{"formula": "Pt4PdFe7", "sg": "P-1", "xc": "PET-OMat-S (machine-learned potential)", "formation energy [eV per atom]": -0.1}